NaGaO₂ (sodium gallium oxide) (Pna2₁, No. 33); r2SCAN; shear modulus 35 GPa; Young's modulus 91 GPa